Within HSE06-D3//r²SCAN+rVV10, CNMe adsorbed on α-cristobalite SiO2(101) with 4.9 single silanols per nm² (coverage 0.61 × 10¹⁴ cm⁻², molecular state) (remark: the same calculation in r2SCAN+rVV10 missed its lab check) is found to have an adsorption energy (negative if bound) of -0.71 eV.
Within r²SCAN+rVV10, NH<sub>2</sub> adsorbed on H-terminated Si(111), with one H on each top Si atom (coverage 0.87 × 10¹⁴ cm⁻², molecular state) (remark: not checked against measurements; at best metastable, as a reacted form is lower in r2SCAN+rVV10; a bond of the surface opens) is found to have an adsorption energy (negative if bound) of -1.19 eV.